Simulation summary

According to GGA-PBEsol, Cd2HfZrO6 (#146) has a density of 7.686 g/cm³, a mean distance to the nearest neighbour of 2.086 Å, a lattice constant a of 5.537 Å, a mean distance from Zr to its 6 nearest neighbours of 2.106 Å and a mean distance from Hf to its 6 nearest neighbours of 2.084 Å.
At the GGA-PBEsol level, a neutral Cu interstitial defect in zincite (zinc oxide) (36-atom host supercell, Zn-rich regime) (remark: doubtful: it includes the strain energy of another functional's geometry) shows a formation energy of 2.70 eV.
At the r²SCAN level, Bi incorporated on the Si sublattice (next to 1 Si and 3 Sn) in Si3CSn2 (#156) (site fraction 1/12) shows a lattice constant a of 3.832 Å, a lattice constant c of 9.934 Å, a mean distance from the doped site to its 4 nearest neighbours of 2.870 Å and a change in volume per atom of 1.230 %.
According to GGA-PBEsol, a neutral native Se interstitial in BaCu2Se2 (#139) (simulation box of 25 atoms) has a largest shift of a host atom of 1.578 Å.